Simulation summary

crystal & space group & theory & result \\
\hline
C$_{13}$H$_{20}$Br$_{2}$N$_{4}$Ni & P$\bar{1}$, no. 2 & r2SCAN+rVV10 & minimum H–C interatomic distance 1.08 angstrom; minimum N–C interatomic distance 1.34 angstrom; minimum N–Ni interatomic distance 1.97 angstrom; minimum Ni–Br interatomic distance 2.36 angstrom \\
Ti$_{3}$MnPt$_{12}$ & P4/mmm, no. 123 & r2SCAN meta-GGA & minimum Ti–Pt interatomic distance 2.69 angstrom; Pt–Pt nearest-neighbor distance 2.76 angstrom; minimum Mn–Pt interatomic distance 2.77 angstrom \\